First-principles data

β-Si3N4(0001) (6.0 NH2/nm², 6.0 NH/nm²), C atom (in C6H23HfN6Ti; bonded to 3 H and N; one of 6 alike) of the adsorbed product of the step Hf-N-H* + Ti(NMe2)4 → Hf-N-Ti(NMe2)3* + HNMe2 (earlier: HfCl4 binds at N-H and loses Cl as HCl, then NH3 replaces the grafted group's Cl with NH2, releasing HCl (three times)), adsorbed at a surface density of 0.67 × 10¹⁴ per cm²
functional: r2SCAN ΔSCF on r2SCAN+rVV10 geometries
remark: not checked against measurements; the product may have lower forms
core-level C 1s binding-energy shift relative to C bonded to 3 H and N in gaseous Ti(NMe2)4, a mean over 8 such atoms: -1.84 eV
initial-state part of the C 1s shift (relative to C bonded to 3 H and N in gaseous Ti(NMe2)4, a mean over 8 such atoms): -0.94 eV
final-state (screening) part of the C 1s shift (relative to C bonded to 3 H and N in gaseous Ti(NMe2)4, a mean over 8 such atoms): -0.90 eV

clean (110) surface of tungsten, N atom (in C4H12N2Ti; bonded to 2 C and Ti, and to W of the surface) of the adsorbed product of the step Ti(NMe2)3* → Ti(NMe2)2* + NMe2* (earlier: Ti(NMe2)4 dissociates at its bond to NMe2), adsorbed at a surface density of 0.88 × 10¹⁴ per cm²
functional: r2SCAN+rVV10
remark: the product may have lower forms
length of the N–C bond: 1.47 Å
length of the N–Ti bond: 2.08 Å
adsorbate–surface N–W bond length: 2.17 Å
z coordinate relative to the highest non-hydrogen atom of the slab without adsorbate: 2.3 Å

OH/H-terminated Si(100)-(2×1) (one of each per dimer, all OH on the same side of the dimer row), reaction O-H* + Si2Cl6 → O-Si(SiCl3)Cl2* + HCl (first ligand exchange; SiCl3 = trichlorosilyl), computational cell spanning 1.18 nm^2
functional: transition-state theory on HSE06-D3(BJ)//r2SCAN+rVV10
remark: r2SCAN+rVV10 missed its lab check on barriers; a higher saddle may lie on the way; a lower path may exist
log_10 k(300 °C) for barrier crossing by the adsorbed reactant (k in s⁻¹): 7.8
log_10 k(400 °C) for barrier crossing by the adsorbed reactant (k in s⁻¹): 8.4

C (space group Fd-3m), substitutional Nb (NbC), charge 0, spin 1/2, about D2d symmetry, nucleus: C with 4 C at 1.50 to 1.56 Å, 2.57 Å from the atom with the most spin, mean of 4 alike
functional: r2SCAN on HSE06 geometries
net spin within the atom's Voronoi cell: 0.005 electrons